{"compound": "tetragonal Ti2V2Pt", "space_group": "No. 139", "method": "DFT (r2SCAN)", "product of resistivity and electron mean free path along the c direction [10⁻¹⁶ Ω m²]": 15.78}
{"compound": "hexagonal Zr2Cd", "space_group": "No. 194", "system": "on the lattice of Zr2In", "method": "DFT (r2SCAN)", "product of resistivity and electron mean free path along the c direction [10⁻¹⁶ Ω m²]": 7.946}
{"compound": "tetragonal BaRuP", "space_group": "No. 129", "method": "DFT (r2SCAN)", "product of resistivity and electron mean free path along the c direction [10⁻¹⁶ Ω m²]": 51.95}
{"compound": "tetragonal Ru2PtAl3", "space_group": "No. 123", "method": "DFT (r2SCAN)", "product of resistivity and electron mean free path along the c direction [10⁻¹⁶ Ω m²]": 22.82}
{"compound": "tetragonal Lu2ZrInO", "space_group": "No. 123", "method": "DFT (r2SCAN)", "product of resistivity and electron mean free path along the c direction [10⁻¹⁶ Ω m²]": 17.04}
{"compound": "tetragonal CaPtGeSi2", "space_group": "No. 107", "method": "DFT (r2SCAN)", "product of resistivity and electron mean free path along the c direction [10⁻¹⁶ Ω m²]": 21.05}
{"compound": "tetragonal V4MoAl", "space_group": "No. 123", "method": "DFT (r2SCAN)", "product of resistivity and electron mean free path along the c direction [10⁻¹⁶ Ω m²]": 16.18}
{"compound": "tetragonal Mg2ZrPt3", "space_group": "No. 123", "system": "on the lattice of Mg2TaPt3", "method": "DFT (r2SCAN)", "product of resistivity and electron mean free path along the c direction [10⁻¹⁶ Ω m²]": 12.37}
{"compound": "tetragonal Sr2Ag", "space_group": "No. 140", "method": "DFT-PBEsol", "product of resistivity and electron mean free path along the c direction [10⁻¹⁶ Ω m²]": 19.87}
{"compound": "In2AlP3", "space_group": "P-3m1", "system": "-2% biaxial strain in the (0001) plane", "method": "DFT-PBEsol", "product of resistivity and electron mean free path along the c direction [10⁻¹⁶ Ω m²]": 11.98, "strain energy Es [meV atom⁻¹]": 6.572, "mean in-plane normal stress in the tension-positive convention [GPa]": -2.849}
{"compound": "tetragonal CaTiGa", "space_group": "No. 129", "system": "on the lattice of CaScGa", "method": "DFT (r2SCAN)", "product of resistivity and electron mean free path along the c direction [10⁻¹⁶ Ω m²]": 55.82}
{"compound": "Ni2In3", "space_group": "P-3m1", "method": "DFT (r2SCAN)", "product of resistivity and electron mean free path along the c direction [10⁻¹⁶ Ω m²]": 19.43}